DFT results

LiCoCl3 (Cmc2_1), FM by r2SCAN+D3(BJ) => cell length a 3.648 Å, b-axis lattice constant 19.06 Å, c 6.048 Å, calculated density 2.720 g/cm3, avg. NN distance r_NN 2.282 Å
AgHf2N3 (P-3m1), on the lattice of NaHf2N3 by GGA-PBEsol => hole conductivity effective mass (directional harmonic mean) 0.936 m_e, elastic modulus C11 384.8 GPa, elastic modulus C12 152.2 GPa, elastic modulus C13 98.11 GPa, elastic modulus C33 210.5 GPa